α-quartz SiO2 [P3121] was studied in r2SCAN+rVV10 (remark: doubtful: it includes the strain energy of another functional's geometry), where its E_f equals -3.08 eV/atom. When it is measured, the formation enthalpy is -910.9 kJ/mol (low quartz (α-quartz), 298 K).
Al2GaP2As [P3m1] was studied in r²SCAN (remark: doubtful: it includes the strain energy of another functional's geometry), where its E_f equals -0.63 eV/atom.
Cd3SSe2 [Immm] was studied in TPSS (remark: doubtful: it includes the strain energy of another functional's geometry), where its E_f equals -0.52 eV/atom.
Within r2SCAN+rVV10, Bi5SbSe3Te3 [P3m1] is found to have an E_f of -0.30 eV/atom.
Within GGA-PBEsol, ordered GaP0.25Sb0.75 [Cm] is found to have an E_f of -0.15 eV/atom.
SnSi3O8 [Immm] was studied in SevenNet-l3i5 (machine-learned potential), where its E_f equals -2.24 eV/atom.
Within GGA-PBE, ZrSr2O4 [Pbam] is found to have an E_f of -3.13 eV/atom.
Within r²SCAN, a 2D sheet of ordered In0.5Ga0.5S0.5Se0.5 [R3m] (thickness 1 layer) (remark: doubtful: it includes the strain energy of another functional's geometry) is found to have an E_f of -0.68 eV/atom.
ordered PbS0.5Se0.5 [R-3m] was studied in GGA-PBEsol (remark: doubtful: it includes the strain energy of another functional's geometry), where its E_f equals -0.54 eV/atom.
Within vdW-DF, γ-gallium selenide [R3m] (remark: doubtful: it includes the strain energy of another functional's geometry) is found to have an E_f of -0.58 eV/atom. As measured, GaSe (phase not stated) has a formation enthalpy of -35 kcal/mol (298 K, combustion calorimetry).
NiPt2Co4 [C2/m] was studied in optB88-vdW (remark: doubtful: it includes the strain energy of another functional's geometry), where its E_f equals 0.02 eV/atom.
Within revPBE, Cd2P3Cl [C2/c] (remark: doubtful: it includes the strain energy of another functional's geometry) is found to have an E_f of -0.37 eV/atom.
A sheet of InSb3SeTe5 [Pm] (1 layer) was studied in PBE+D3(BJ), where its E_f equals -0.10 eV/atom.
Within LDA, rocksalt aluminum nitride is found to have an E_f of -1.68 eV/atom. In experiments on AlN (hexagonal, P63mc), the formation enthalpy is -318 kJ/mol (298 K).
Au5AgIn2O4 [Pm] was studied in r²SCAN, where its E_f equals -0.16 eV/atom.
Within PBE+D3(BJ), Bi2Sb2Te5Se [Pm] is found to have an E_f of -0.20 eV/atom.
Within PET-OMAD-S (machine-learned potential), NbGeCSi [P3m1] is found to have an E_f of 0.14 eV/atom.
NbTaTi2O8 [C2/m] was studied in LDA (remark: doubtful: it includes the strain energy of another functional's geometry), where its E_f equals -3.20 eV/atom.
Within MACE-MPA-0 (machine-learned potential), Sn3CuO4 [I4mm] (remark: doubtful: it includes the strain energy of another functional's geometry) is found to have an E_f of -1.20 eV/atom.
Within GGA-PBE, zinc-blende AlP [F-43m] is found to have an E_f of -0.63 eV/atom. Experiment gives AlP (F-43m) a formation enthalpy of -39.3 kcal/mol (298 K).
MnP-type tungsten phosphide [Pnma] was studied in SevenNet-l3i5 (machine-learned potential), where its E_f equals -0.41 eV/atom.
Within PBE+D3(BJ), a sheet of WSeTe [P63mc] (1 layer) is found to have an E_f of -0.16 eV/atom.
Within WC, YIrAl [Imma] is found to have an E_f of -0.86 eV/atom.
Within PET-OMat-S (machine-learned potential), Al5GaAs6 [Cm] is found to have an E_f of -0.45 eV/atom.
Within r²SCAN, fergusonite yttrium niobate is found to have an E_f of -3.47 eV/atom.
Within GGA-PBEsol, RhCu3 [Pm-3m] is found to have an E_f of 0.06 eV/atom.
Within GGA-PBEsol, Sn2PbZn3As5P [I2_12_12_1] (remark: doubtful: it includes the strain energy of another functional's geometry) is found to have an E_f of -0.05 eV/atom.
Within PW91, tantalum monosulfide [P-6m2] (remark: doubtful: it includes the strain energy of another functional's geometry) is found to have an E_f of -0.69 eV/atom.
Within GGA-PBE, W2TaZrSi8 [C222] (remark: doubtful: it includes the strain energy of another functional's geometry) is found to have an E_f of -0.34 eV/atom.
Within GGA-PBE, SnGaAg2 [P-6m2] is found to have an E_f of 0.06 eV/atom.
ordered Mg2.5Zn2.5Ag [Pm] was studied in PET-OMAD-S (machine-learned potential), where its E_f equals 0.00 eV/atom.
A sheet of TiMoS4 [Cm] (1 layer) was studied in GGA-PBEsol (remark: doubtful: it includes the strain energy of another functional's geometry), where its E_f equals -1.05 eV/atom.